Computed values

According to r²SCAN, BaYSe2H (space group P4/mmm) has an elastic constant C13 of 14.56 GPa, an elastic constant C33 of 91.87 GPa, an elastic constant C44 of 19.48 GPa, a Poisson's ratio νH in the Hill approximation of 0.249, an aggregate compressional wave velocity VP of 4.388 km/s and a polycrystalline shear wave velocity of 2.538 km/s.

According to r²SCAN, TaAu2 (space group P6/mmm) has an elastic constant C13 of 112.5 GPa, an elastic constant C33 of 399.1 GPa, an elastic constant C44 of 35.51 GPa, a Poisson's ratio νH in the Hill approximation of 0.360, an aggregate compressional wave velocity VP of 3.975 km/s and a polycrystalline shear wave velocity of 1.861 km/s.

At the PBEsol level, Y2PdMn3Sn4 (space group P-4m2) shows an elastic constant C13 of 73.92 GPa, an elastic constant C33 of 98.35 GPa, an elastic constant C44 of 12.71 GPa, a highest spin magnetic moment among all atomic sites of 3.675 Bohr magnetons, a Poisson's ratio νH in the Hill approximation of 0.400 and an aggregate compressional wave velocity VP of 3.713 km/s.

At the PBEsol level, ScIrRu2 (space group P4/mmm) shows an elastic constant C13 of 203.2 GPa, an elastic constant C33 of 305.1 GPa, an elastic constant C44 of 134.2 GPa, a Poisson's ratio νH in the Hill approximation of 0.325, an aggregate compressional wave velocity VP of 5.439 km/s and a polycrystalline shear wave velocity of 2.767 km/s.

According to r²SCAN, MgSc2O (space group R-3m) has an elastic constant C13 of 36.98 GPa, an elastic constant C33 of 155.0 GPa, an elastic constant C44 of 32.32 GPa, a Poisson's ratio νH in the Hill approximation of 0.275, an aggregate compressional wave velocity VP of 6.649 km/s and a polycrystalline shear wave velocity of 3.704 km/s.

At the PBEsol level, AuSi (space group P63/mmc) shows an elastic constant C13 of 87.66 GPa, an elastic constant C33 of 241.9 GPa, an elastic constant C44 of 12.87 GPa, a Poisson's ratio νH in the Hill approximation of 0.419, an aggregate compressional wave velocity VP of 3.788 km/s and a polycrystalline shear wave velocity of 1.413 km/s.

At the PBEsol level, Al6SbAs5 (space group R3) shows an elastic constant C13 of 34.15 GPa, an elastic constant C33 of 139.3 GPa, an elastic constant C44 of 29.00 GPa, a Poisson's ratio νH in the Hill approximation of 0.276, a Vickers hardness predicted by an empirical model of 5.415 GPa and an aggregate compressional wave velocity VP of 5.513 km/s.

According to PBEsol, Fe3Ni (space group R-3m) has an elastic constant C13 of 83.00 GPa, an elastic constant C33 of 361.3 GPa, an elastic constant C44 of 68.12 GPa, a highest spin magnetic moment among all atomic sites of 2.455 Bohr magnetons, a Poisson's ratio νH in the Hill approximation of 0.315 and an aggregate compressional wave velocity VP of 5.886 km/s.

At the r²SCAN+D3(BJ) level, Ca2CoO3Br (space group P4/nmm) shows an elastic constant C13 of 25.85 GPa, an elastic constant C33 of 50.29 GPa, an elastic constant C44 of 26.73 GPa and a Poisson's ratio νH in the Hill approximation of 0.213.

At the r²SCAN level, ZnMnSi (space group P4/nmm) (remark: not the ground state) shows an elastic constant C13 of 73.31 GPa, an elastic constant C33 of 270.3 GPa, an elastic constant C44 of 41.58 GPa, a highest spin magnetic moment among all atomic sites of 2.373 Bohr magnetons, a Poisson's ratio νH in the Hill approximation of 0.280 and an aggregate compressional wave velocity VP of 5.781 km/s.

According to r²SCAN, Mn2Fe3Pt5 (space group P4/mmm) (lattice parameters set to Mn2Fe3Ni5 values) (remark: doubtful: it relaxed to a cell whose proportions differ from the given one's by over 8%) has an elastic constant C13 of 448.1 GPa, an elastic constant C33 of 618.7 GPa, an elastic constant C44 of 245.2 GPa, a highest spin magnetic moment among all atomic sites of 3.641 Bohr magnetons, a Poisson's ratio νH in the Hill approximation of 0.347 and an aggregate compressional wave velocity VP of 6.298 km/s.

According to r²SCAN, Ca4PS2Cl (space group I4/mmm) has an elastic constant C13 of 20.76 GPa, an elastic constant C33 of 97.50 GPa, an elastic constant C44 of 30.41 GPa, a Poisson's ratio νH in the Hill approximation of 0.215, an aggregate compressional wave velocity VP of 6.365 km/s and a polycrystalline shear wave velocity of 3.836 km/s.

According to PBEsol, SrMnZnSb (space group P4/nmm) (remark: not the ground state) has an elastic constant C13 of 39.78 GPa, an elastic constant C33 of 54.98 GPa, an elastic constant C44 of 6.50 GPa, a highest spin magnetic moment among all atomic sites of 2.252 Bohr magnetons, a Poisson's ratio νH in the Hill approximation of 0.382 and an aggregate compressional wave velocity VP of 3.280 km/s.

At the optB88-vdW level, KIrSe2 (space group R-3m) shows an elastic constant C13 of 41.10 GPa, an elastic constant C33 of 65.86 GPa, an elastic constant C44 of 33.74 GPa, a Poisson's ratio νH in the Hill approximation of 0.273, an aggregate compressional wave velocity VP of 3.882 km/s and a polycrystalline shear wave velocity of 2.170 km/s.

At the r²SCAN level, Y2O (space group P-3m1) shows an elastic constant C13 of 50.43 GPa, an elastic constant C33 of 148.7 GPa, an elastic constant C44 of 22.76 GPa, a Poisson's ratio νH in the Hill approximation of 0.303, an aggregate compressional wave velocity VP of 5.126 km/s and a polycrystalline shear wave velocity of 2.725 km/s.

At the PBEsol level, LiZn2ScO4 (space group I-42m) shows an elastic constant C13 of 97.00 GPa, an elastic constant C33 of 139.9 GPa, an elastic constant C44 of 50.00 GPa and a Poisson's ratio νH in the Hill approximation of 0.364.